Calculated properties

- TiZrHfS6 in P3m1, trigonal: LDA (remark: doubtful: the gap is so narrow that the bands may be inverted) mean electron effective mass 0.91 electron masses
- Pb3MgS4 in P3m1, trigonal: HISS mean electron effective mass 0.55 electron masses
- MgBe3SeTe3 in R3m, rhombohedral: TM mean electron effective mass 0.39 electron masses
- ZnCdMg2Te4 in P-4m2, tetragonal: LDA+U mean electron effective mass 0.12 electron masses
- SrCa2As2 in P-3m1: PBEsol mean electron effective mass 0.66 electron masses
- NaKS2O5 in P21/m, monoclinic: PBEsol mean electron effective mass 1.72 electron masses
- AlInCl6 in C2, monoclinic: BEEF-vdW mean electron effective mass 0.91 electron masses
- Sn3SrSe4 in Cmmm, orthorhombic: HSE06 (remark: doubtful: the gap is so narrow that the bands may be inverted) mean electron effective mass 0.07 electron masses
- W3MoO12 in Pm, monoclinic: r2SCAN (remark: doubtful) mean electron effective mass 0.41 electron masses
- HgBa2Te2F2 in P-4m2, tetragonal: r2SCAN mean electron effective mass 0.28 electron masses
- AuBa2P in R3m, rhombohedral: TASK mean electron effective mass 0.55 electron masses
- Cd4Mg2STe5 in P3m1: r2SCAN+D3(BJ)-ATM mean electron effective mass 0.14 electron masses
- Rb2GeF6 (rubidium hexafluorogermanate) in Fm-3m, cubic, at the lattice parameters of Cs2GeF6: LDA mean electron effective mass 0.60 electron masses
- Ga2Y2BN5 in Imm2: PBEsol mean electron effective mass 0.23 electron masses
- LaSO3Cl in P21/m: LDA (remark: doubtful) mean electron effective mass 1.31 electron masses
- K2RbFrOI2 in I4mm, tetragonal: r2SCAN mean electron effective mass 0.34 electron masses